Calculated properties

Crystal & Symmetry & System & Functional & Remark & Result \\
\hline
SrMgPdAg & R3m, No. 160 & - & SevenNet-l3i5 (machine-learned potential) & - & formation energy from the elements -0.44 eV/atom \\
Nb4IrRhAl6 & P-3m1 & - & PET-OMat-S (machine-learned potential) & - & aggregate shear-wave velocity V_S 3.627 km/s; θ_D from the mean sound velocity 478.2 K \\
MgHg3Te4 & Pmn21 & neutral Te vacancy (site 3 of 3), 32-atom cell, from the pure elements & rev-vdW-DF2 & doubtful: it includes the strain energy of another functional's geometry & formation enthalpy 1.09 eV \\
RbLiCdS2 & I-4m2, No. 119 & neutral Li vacancy (V_{Li}), 25-atom cell & SCAN+rVV10 & - & theoretical largest E_g near the Fermi energy 2.491 eV; theoretical E_LUMO − E_HOMO 0.000 eV \\
Pd6InSb & P-6m2, No. 187 & - & DFT-PBEsol & - & lattice parameter a 5.642 Å; c-axis length 4.556 Å; crystal density 11.57 g/cm³; mean nearest-neighbour distance 2.798 Å; average distance between Pd and its 12 nearest neighbours 2.810 Å \\
MgHf4Zn5 & P4/mmm, No. 123 & (110) facet, 4.6 Å film & DFT-HSE06 & - & theoretical energy gap 0.00 eV \\
LaOs2Cu2C & P4/mmm, No. 123 & - & DFT-r2SCAN & - & density of electronic states g(E) within roughly 0.4 eV on either side of the Fermi level 0.663 states/eV per atom \\
MgZn4Se4Te & Imm2, No. 44 & (010) facet, 8.2 Å film & HSE12 & - & electron affinity 3.29 eV \\
Mo2P3As & Cm, No. 8 & (010) facet, 9.4 Å film & DFT-HSE06 & - & work function 4.23 eV \\
VMn2Se3 & Pm, No. 6 & neutral Se vacancy (Vac_{Se}) (next to 3 Mn and 1 V), 24-atom cell, from the pure elements & r2SCAN+rVV10 & doubtful: it includes the strain energy of another functional's geometry & formation enthalpy 3.02 eV \\
CrCo3Te4Br4 & P1, No. 1 & - & r2SCAN+rVV10 & doubtful: it includes the strain energy of another functional's geometry & ΔH_mix relative to CoTeBr (C2/m) and CrTeBr (C2/m) 17.17 meV atom⁻¹ \\
Mg14CuAl & P-6m2, No. 187 & neutral Al-on-Mg antisite (Al_{Mg}) (next to 12 Mg), 48-atom cell, from the pure elements & DFT-r2SCAN & - & formation enthalpy -0.06 eV \\
Ir2RhCo3 & P3m1, No. 156 & - & DFT-PBEsol & - & formation energy from the elements 0.09 eV/atom \\
ZnInSn & F-43m, No. 216 & - & r2SCAN+rVV10 & - & atomic volume 23.7 Å3/atom \\
Ni2CuAl & I4/mmm, No. 139 & - & PBEsol+DMFT & - & largest lasting magnetic moment of any d shell in the paramagnetic regime 0.023 μ_B; largest equal-time local magnetic moment of any d shell 0.956 μ_B \\
Li2SrSnSe4 & I-42m, No. 121 & - & DD-RSH-CAM & - & theoretical largest E_g near the Fermi energy 3.234 eV; theoretical E_LUMO − E_HOMO 3.234 eV \\
CaZn2Sn2 & P4/nmm, No. 129 & neutral Zn-on-Sn antisite (Zn_{Sn}) (4-fold site), 30-atom cell & vdW-DF2 & - & density of electronic states g(E) within roughly 0.4 eV on either side of the Fermi level 0.270 states/eV per atom \\
CaAu7 & Fm-3m, No. 225 & neutral Ca vacancy (V_{Ca}), 32-atom cell & r2SCAN+SOC & - & density of electronic states g(E) within roughly 0.4 eV on either side of the Fermi level 0.342 states/eV per atom \\
Sr3InAlSi2 & Imm2, No. 44 & - & DFT-r2SCAN & - & lattice parameter a 4.270 Å; cell length b 4.871 Å; c-axis length 19.53 Å; crystal density 3.767 g/cm³; mean nearest-neighbour distance 2.925 Å; minimum distance between any two atoms 2.525 Å \\
Ca2RuZn3 & R-3m, No. 166 & neutral Ca-on-Ru antisite (Ca_{Ru}), 24-atom cell & DFT-HSE06 & - & density of electronic states g(E) within roughly 0.4 eV on either side of the Fermi level 0.434 states/eV per atom \\
La2PdGa & P4/mmm, No. 123 & (110) facet, 10.3 Å film & TASK & doubtful & density of electronic states g(E) within roughly 0.2 eV on either side of the Fermi level 0.554 states/eV per atom \\
Sr2IrO3 & Immm & (100) surface, 3.6 Å film & DFT-r2SCAN & - & density of electronic states g(E) within roughly 0.2 eV on either side of the Fermi level 0.460 states/eV per atom \\
Cu2HgSnS2Se2 & C2, No. 5 & neutral Sn-on-Hg antisite (Sn_{Hg}), 32-atom cell & DFT (LDA) & - & theoretical E_LUMO − E_HOMO 0.000 eV \\
LaRu2GeP & I4mm, No. 107 & (100) facet, 6.2 Å film & DFT-HSE06 & doubtful: it includes the strain energy of another functional's geometry & E_surf 1.99 J m⁻² \\